Simulation summary

formula & case & method & remark & total EI cross section (8 eV) [Å²] & total EI cross section (10 eV) [Å²] & total EI cross section (12 eV) [Å²] & total EI cross section (15 eV) [Å²] & total EI cross section (20 eV) [Å²] & total EI cross section (30 eV) [Å²] \\
\hline
gaseous Ti(OMe) & name: methoxotitanium & binary-encounter-Bethe (BEB) theory on G0W0 levels//ωB97X-D3(BJ) & not checked against measurements; a ground state's spin is unsure & 0.598 & 1.39 & 2.35 & 3.59 & 5.66 & 8.19 \\
gaseous V(NH2) & name: amidovanadium & binary-encounter-Bethe (BEB) theory on G0W0 levels//ωB97X-D3(BJ) & not checked against measurements & 0.329 & 1.10 & 1.94 & 3.14 & 4.80 & 6.76 \\
gaseous Cu(nacnac)(PF3) & name: (N,N'-dimethyl-2,4-pentanediiminato)(trifluorophosphine)copper & binary-encounter-Bethe (BEB) theory on G0W0 levels//ωB97X-D3(BJ) & not checked against measurements & 0.269 & 1.05 & 2.17 & 4.58 & 10.6 & 20.4 \\
gaseous Ru(MeCp)2 & name: bis(methylcyclopentadienyl)ruthenium & binary-encounter-Bethe (BEB) theory on G0W0 levels//ωB97X-D3(BJ) & not checked against measurements & 0.379 & 2.19 & 4.45 & 8.87 & 17.0 & 28.3 \\
gaseous Mo(MeCp)(NO) & name: (methylcyclopentadienyl)(nitrosyl)molybdenum & binary-encounter-Bethe (BEB) theory on G0W0 levels//ωB97X-D3(BJ) & not checked against measurements; a ground state's spin is unsure & 0.352 & 1.65 & 3.28 & 5.94 & 11.1 & 18.3 \\
gaseous SnMe2Et & name: ethyldimethyltin & binary-encounter-Bethe (BEB) theory on G0W0 levels//ωB97X-D3(BJ) & not checked against measurements & 0.109 & 0.571 & 1.52 & 3.47 & 7.73 & 13.3 \\
gaseous Co(acac)(C4H6) & name: (acetylacetonato)(butadiene)cobalt & binary-encounter-Bethe (BEB) theory on Hartree-Fock orbitals with an ωB97M-V threshold & not checked against measurements; spin-contaminated & 0.164 & 0.845 & 1.76 & 3.59 & 8.25 & 16.0 \\